First-principles data

MS0 run on Po2Bi2S, sheet finished: electron affinity = 4.30 eV